## strontium orthostannate (Sr2SnO4) (Cmce), at 5 GPa
r²SCAN results
cell volume per atom: 14.3 A^3/atom

## Au2BaP4 (Fddd), +2% biaxial strain in the (010) plane, other dimensions held
HSE results
calculated E_gap: 0.63 eV

## SnSi2 (I41/amd), -2.25% biaxial strain in the (001) plane, other dimensions held
GFN1-xTB (tight binding) results
strain energy: 13.79 meV/atom
mean biaxial stress (tension positive): -4.128 GPa

## ordered Cs0.5K0.5S (Imm2)
SevenNet-0 (machine-learned potential) results
formation energy per atom: -0.93 eV atom⁻¹

## Cu2MgPd3 (P-3m1)
MACE-MPA-0 (machine-learned potential) results
formation energy per atom: -0.21 eV atom⁻¹

## MnAgF6 (R-3)
OFR2 results
electronic DOS in a window of about ±0.2 eV centered on the Fermi energy: 0.676 states/eV per atom
near-E_F spin polarization: 99.95 %
maximum site-projected spin moment: 2.529 μ_B

## CuAuSr2 (Fm-3m)
SevenNet-l3i5 (machine-learned potential) results
cell volume per atom: 28.2 A^3/atom

## In5Ti3 (Pmmm)
HSE results
Debye characteristic temperature from elastic data: 326.2 K

## TaMoSe2Te2 (P3m1), -1.6% biaxial strain in the (0001) plane
PBEsol+DMFT results
calculated E_gap: 0.00 eV

## Ti4N3 (Cmmm), -2.25% uniaxial strain along [010]
HSEsol results
electronic DOS in a window of about ±0.2 eV centered on the Fermi energy: 0.360 states/eV per atom
strain energy: 5.660 meV/atom
uniaxial normal stress (compression negative): -8.024 GPa

## Al3ZnTi2 (P63/mmc), on the lattice of Sc2ZnAl3
WC results
electronic DOS in a window of about ±0.4 eV centered on the Fermi energy: 0.737 states/eV per atom

## β-ZrSi (Cmcm)
r²SCAN results
B_0: 149 GPa

## HgCaCl2 (R-3m), +3.38% shear strain between [0001] and [11-20]
LC-ωPBE results
calculated direct band gap: 8.135 eV

## Be2Li2PAs (P4mm)
GGA-PBEsol results
cell volume per atom: 13.5 A^3/atom

## CaFe2Si2 (I4/mmm), -2% uniaxial strain along [100]
GGA-PBEsol results
net magnetic moment μ: 0.30 μB per atom

## Rb4Sr4AsPBi2 (I4mm), on the lattice of Cs4Sr4AsPBi2
GGA-PBEsol results
remark: without LO-TO splitting
highest phonon wavenumber at q = 0 (without LO–TO splitting): 183 cm-1

## SnCd4Te5 (R-3m), on the lattice of Pb4SnTe5
SOGGA results
calculated E_gap: 0.00 eV

## Sn2SSe2Te (P3m1)
r2SCAN+D3(BJ) results
remark: without LO-TO splitting
highest phonon wavenumber at q = 0 (without LO–TO splitting): 297 cm-1

## BiMg2Li3O6 (C2/m)
HSE results
cell volume per atom: 9.9 A^3/atom

## Bi6Y3LuLa2 (C2/m)
HSE results
calculated E_gap: 0.00 eV

## ordered Zr0.5Hf0.5O2 (I41/a)
GGA-PBEsol results
formation energy per atom: -3.57 eV atom⁻¹

## Al3Pd4La (R-3m)
HSE results
cell volume per atom: 17.7 A^3/atom

## Sn2Ge2S3Se (Cm), -2% biaxial strain in the (001) plane
r²SCAN results
remark: doubtful: it relaxed to a cell whose proportions differ from the given one's by over 8%
lowest optical-branch frequency at the BZ center (negative for an imaginary mode): 58.08 cm-1

## Ni4AgNb (F-43m)
GGA-PBEsol results
lowest optical-branch frequency at the BZ center (negative for an imaginary mode): 106.0 cm-1